First-principles data

We ran HSE on monoclinic PbGe4Se2Te3 in Cm and found that its computed minimum direct band gap is 0.547 eV.
We ran GGA-PBEsol on La4Y2O9 in C2/m (at 10 GPa) and found that its maximum first-shell bond length around lanthanum is 2.717 Å and its ΔV/V0 is -6.829 %.